According to r²SCAN+rVV10, tetragonal Si3Ge(110) [diamond structure (100)]/cubic KZnF3(100) has an interfacial work of separation of 1.13 J m-2, a shortest nearest-neighbour distance across the interface of 1.67 Å and a dipole-induced potential shift at the interface of -0.31 eV. According to r²SCAN+rVV10, a Cu(001)/Sn-terminated 211 MAX-type Zr2SnC(0001) stack has an interfacial work of separation of 2.64 J m-2, a work of adhesion (capped at twice the metal surface energy) of 2.64 J m-2, a Young contact angle θY of 72 degrees and an interfacial separation of 2.20 Å. At the r²SCAN+rVV10 level, monoclinic HfSe3(001)/triclinic In4Sn3O12(001) shows an interfacial work of separation of 0.37 J m-2, a shortest nearest-neighbour distance across the interface of 3.01 Å and a dipole-induced potential shift at the interface of -0.52 eV. At the r²SCAN+rVV10 level, a Ni(001)/thortveitite-type Sc2Si2O7(110) stack (remark: this method failed a lab check: a work of adhesion's change between two substrates) shows an interfacial work of separation of 1.26 J m-2, a work of adhesion (capped at twice the metal surface energy) of 1.26 J m-2 and a Young contact angle θY of 125 degrees. At the r²SCAN+rVV10 level, cubic CdS(111)A/orthorhombic Ag2BaSnSe4(010) shows an interfacial work of separation of 0.65 J m-2, a shortest nearest-neighbour distance across the interface of 2.50 Å and a dipole-induced potential shift at the interface of -0.41 eV. According to r²SCAN+rVV10, hexagonal Mg3BN3(10-10)/tetragonal HfO2(100) has an interfacial work of separation of 2.02 J m-2, a shortest nearest-neighbour distance across the interface of 1.98 Å and a dipole-induced potential shift at the interface of -0.55 eV. According to r²SCAN+rVV10, Fd-3m YRh2(110) on F-43m GaN(110) (remark: this method failed a lab check: work of separation) has an interfacial work of separation of 2.88 J m-2. At the r²SCAN+rVV10 level, cubic GeTe(110)/orthorhombic TlF(001) shows an interfacial work of separation of 0.31 J m-2, a shortest nearest-neighbour distance across the interface of 1.90 Å and a dipole-induced potential shift at the interface of 0.67 eV. At the r²SCAN+rVV10 level, a Sr(111)/ζ-Fe2N-type Mo2C(111) stack shows an interfacial work of separation of 2.14 J m-2, a Young contact angle θY of 0 degrees and an interfacial separation of 1.92 Å. According to r²SCAN+rVV10, wolframite NiWO4(120)/orthorhombic PbO(100) has an interfacial work of separation of 0.37 J m-2, a shortest nearest-neighbour distance across the interface of 3.01 Å and a dipole-induced potential shift at the interface of 0.87 eV. At the r²SCAN+rVV10 level, In(101) on NiSi(011) (MnP structure) shows an interfacial work of separation of 1.69 J m-2, a work of adhesion (capped at twice the metal surface energy) of 1.03 J m-2, a Young contact angle θY of 0 degrees and an interfacial separation of 2.05 Å. At the r²SCAN+rVV10 level, rhombohedral NiS(11-20)/cubic Nb3Sn(100) shows an interfacial work of separation of 3.79 J m-2, a shortest nearest-neighbour distance across the interface of 2.41 Å and a ΔΦ (NiS relative to Nb3Sn) of 2.04 eV. At the r²SCAN+rVV10 level, orthorhombic PtF4(100)/palmierite-type Sr3V2O8(0001) shows an interfacial work of separation of 1.26 J m-2, a shortest nearest-neighbour distance across the interface of 2.06 Å and a dipole-induced potential shift at the interface of 5.93 eV. According to r²SCAN+rVV10, monoclinic As2Te3(100)/α-SeO2(100) has an interfacial work of separation of 0.18 J m-2, a shortest nearest-neighbour distance across the interface of 3.09 Å and a dipole-induced potential shift at the interface of -0.20 eV. At the r²SCAN+rVV10 level, a Li(110)/Sr-terminated orthorhombic perovskite-type SrHfO3(010) stack (remark: this method failed a lab check: a work of adhesion's change between two substrates) shows an interfacial work of separation of 0.97 J m-2, a work of adhesion (capped at twice the metal surface energy) of 0.97 J m-2 and a Young contact angle θY of 40 degrees. At the r²SCAN+rVV10 level, rhombohedral RbLuO2(0001)/trigonal GeO2(10-10) shows an interfacial work of separation of 0.59 J m-2. According to r²SCAN+rVV10, hexagonal Cd(0001)/rhombohedral Bi(0001) has an interfacial work of separation of 0.59 J m-2, a shortest nearest-neighbour distance across the interface of 3.09 Å and a ΔΦ (Cd relative to Bi) of -0.28 eV. According to r²SCAN+rVV10, PbFCl-type NdOCl(001)/zinc-blende ZnTe(100) has an interfacial work of separation of 0.20 J m-2, a shortest nearest-neighbour distance across the interface of 2.92 Å and a dipole-induced potential shift at the interface of -0.38 eV. According to r²SCAN+rVV10, pyrite-type CuS2(110)/rhombohedral BiFeO3(11-20) (remark: this method failed a lab check: work of separation) has an interfacial work of separation of 1.12 J m-2. At the r²SCAN+rVV10 level, I4/mcm FeSn2(100) on R-3m RbTbSe2(10-11) (remark: this method failed a lab check: work of separation) shows an interfacial work of separation of 0.89 J m-2. At the r²SCAN+rVV10 level, P21/c NdCuS2(001) on R-3m RbSmS2(0001) shows an interfacial work of separation of 0.21 J m-2, a shortest nearest-neighbour distance across the interface of 3.16 Å and a dipole-induced potential shift at the interface of 1.86 eV. According to r²SCAN+rVV10, F-43m AlSb(110) on F-43m AlP(110) has an interfacial work of separation of 0.87 J m-2, a shortest nearest-neighbour distance across the interface of 2.41 Å and a dipole-induced potential shift at the interface of 0.04 eV. At the r²SCAN+rVV10 level, a CuPd(110)/C-terminated tungsten carbide-type MoC(0001) stack shows an interfacial work of separation of 4.63 J m-2, a work of adhesion (capped at twice the metal surface energy) of 3.90 J m-2, a Young contact angle θY of 0 degrees and an interfacial separation of 1.51 Å. At the r²SCAN+rVV10 level, cubic LuMg(100)/hexagonal InN(10-10) (remark: this method failed a lab check: work of separation) shows an interfacial work of separation of 3.20 J m-2.